First-principles data

According to r2SCAN+D3(BJ), TiSn4S7Se3 (space group P3m1) has a ΔHf of -0.70 eV atom⁻¹.
At the vdW-DF-C09 level, a CoPdNi2(11-20) slab (space group P-6m2) (6.4 Å slab) shows an E_vac − EF of 4.42 eV.
At the r2SCAN+D3(BJ) level, a Hf5Zn(110) slab (space group P4/mmm) (4.4 Å slab) shows a DOS within ~0.2 eV of EF of 1.209 states/eV per atom.
According to r²SCAN, CrPd2Au (space group P4/mmm) has a DOS within ~0.4 eV of EF of 0.856 states/eV per atom, a spin polarization P close to the Fermi level of 58.25 % and a largest atomic spin magnetic moment of 3.640 Bohr magnetons.
At the MACE-MPA-0 (machine-learned potential) level, Pb replacing Bi (site 1 of 2) in CaBi2RuO6 (space group R3) (on 1 of 6 sublattice sites) shows an energy of substitution of 0.06 eV.
According to HSE, a RbKMnF6(110) slab (space group F-43m) (11.8 Å slab) has a net spin moment of 0.33 μB per atom.
According to HSE, Hf3GaN (space group Cmcm) has a DOS within ~0.4 eV of EF of 0.388 states/eV per atom.
According to GGA-PBEsol, Ga replacing Hg in AgHg2AlSe4 (space group I-42m) (on 1 of 8 sublattice sites) has an energy of substitution of -0.20 eV.